According to r2SCAN, Ti₄Tc₃Pt in Pmmm has a G of 97 GPa and a Young's modulus E of 252 GPa. At the r2SCAN level, CuMg2InS4 in I-42m shows a G of 23 GPa and a Young's modulus E of 62 GPa. According to r2SCAN+rVV10, AgZn3GaS5 in C2221 has a G of 29 GPa and a Young's modulus E of 77 GPa. At the r2SCAN level, Sc₂WO₆ in P4₂/mnm shows a G of 94 GPa and a Young's modulus E of 244 GPa. According to r2SCAN, Zr6C3O2 in C2/m has a G of 117 GPa and a Young's modulus E of 292 GPa. At the r2SCAN+rVV10 level, sulvanite Cu3NbS4 in P-43m shows a G of 29 GPa and a Young's modulus E of 71 GPa. At the r2SCAN level, quadruple perovskite BiCu₃Mn₄O₁₂ shows a G of 109 GPa and a Young's modulus E of 283 GPa. At the r2SCAN level, Rh₂AgZn₃ in Cmmm shows a G of 71 GPa and a Young's modulus E of 187 GPa. At the r2SCAN level, ordered ZnGe₀.₅Si₀.₅As₂ in I4̄ shows a G of 46 GPa and a Young's modulus E of 114 GPa. At the r2SCAN level, Mn₃Al₂Ge in Cmmm shows a G of 78 GPa and a Young's modulus E of 187 GPa. According to r2SCAN, Rh₃Zn₅ in Cmmm has a G of 46 GPa and a Young's modulus E of 127 GPa. At the r2SCAN level, Na₆Ti₂O₇ in P2/c shows a G of 26 GPa and a Young's modulus E of 67 GPa. According to r2SCAN+rVV10, Bi2MnTe4 in R-3m has a G of 19 GPa and a Young's modulus E of 47 GPa. At the r2SCAN level, Ta₃GaSi in Pmc2₁ shows a G of 130 GPa and a Young's modulus E of 324 GPa. At the r2SCAN+rVV10 level, KBiTe₂ in R3̄m shows a G of 18 GPa and a Young's modulus E of 44 GPa. According to r2SCAN+rVV10, AgCdAlTe₃ in Cc has a G of 15 GPa and a Young's modulus E of 42 GPa. At the r2SCAN+rVV10 level, ordered AlSb₀.₂₅As₀.₇₅ in P4̄3m shows a G of 41 GPa and a Young's modulus E of 102 GPa. According to r2SCAN+rVV10, Mg₃(BO₃)(OH)₂F in Pm has a G of 66 GPa and a Young's modulus E of 167 GPa. At the r2SCAN+rVV10 level, CuMg₂InSe₄ in Cm shows a G of 18 GPa and a Young's modulus E of 49 GPa. According to r2SCAN+rVV10, KNaS₂O₇ in P1̄ has a G of 15 GPa and a Young's modulus E of 39 GPa. According to r2SCAN, SrB2C2 in I4/mcm has a G of 98 GPa and a Young's modulus E of 237 GPa. According to r2SCAN, Li2BaSe2 in I4/mmm has a G of 24 GPa and a Young's modulus E of 60 GPa. At the r2SCAN+U level, Li₄Ni₃Co(PO₄)₄ in Pm shows a G of 65 GPa and a Young's modulus E of 162 GPa. According to r2SCAN, Fe₃Ni₁₃ in P4/mmm has a G of 104 GPa and a Young's modulus E of 269 GPa.